{"formula": "calcium fluoride", "sg": "Fm3̄m, no. 225", "case": "V_Ca, total magnetic moment 1 μB for q = +1 and 0 μB for q = 0", "xc": "HSE06", "remark": "one vibration describes it poorly; such values missed their lab check", "effective phonon energy (charge +1, along the +1/0 configuration coordinate) [meV]": 42, "Huang Rhys factor (charge 0, from the geometry of charge +1)": 100, "effective phonon energy (charge 0, along the +1/0 configuration coordinate) [meV]": 33, "emission width at 0 K (electron capture at charge +1) [eV]": 0.97}
{"formula": "diamond cubic silicon", "sg": "Fd3̄m, no. 227", "case": "(S_Si + Zn_Si) complex, total magnetic moment 1 μB for q = +1 and 0 μB for q = 0", "xc": "DD-r2SCAN", "remark": "such values missed their lab check", "effective phonon energy (charge +1, along the +1/0 configuration coordinate) [meV]": 23, "relaxation energy (charge 0, from the geometry of charge +1) [eV]": 0.12, "Huang Rhys factor (charge 0, from the geometry of charge +1)": 4.4, "effective phonon energy (charge 0, along the +1/0 configuration coordinate) [meV]": 27, "emission width at 0 K (electron capture at charge +1) [eV]": 0.14}
{"formula": "zinc-blende ZnS", "case": "P_S, total magnetic moment 1 μB for q = +2 and 0 μB for q = +1", "xc": "r2SCAN", "remark": "one charge is never the lowest (negative U); the spin is unsure; one charge would lose its carrier to a band; such values missed their lab check", "effective phonon energy (charge +2, along the +2/+1 configuration coordinate) [meV]": 11, "relaxation energy (charge +1, from the geometry of charge +2) [eV]": 0.54, "Huang Rhys factor (charge +1, from the geometry of charge +2)": 28, "effective phonon energy (charge +1, along the +2/+1 configuration coordinate) [meV]": 17, "emission width at 0 K (electron capture at charge +2) [eV]": 0.26}
{"formula": "β-Ga2O3", "sg": "C2/m", "case": "Fe on Ga's site next to interstitial H, on the Ga site with 6 O neighbours at a mean 2.00 Å, net spin 4 μB at charge +2 and 5 μB at charge +1", "xc": "HSE06", "remark": "the pair isn't bound at some charges; such values missed their lab check", "effective phonon energy (charge +2, along the +2/+1 configuration coordinate) [meV]": 42, "relaxation energy (charge +1, from the geometry of charge +2) [eV]": 1.22, "Huang Rhys factor (charge +1, from the geometry of charge +2)": 25, "effective phonon energy (charge +1, along the +2/+1 configuration coordinate) [meV]": 43, "emission width at 0 K (electron capture at charge +2) [eV]": 0.63}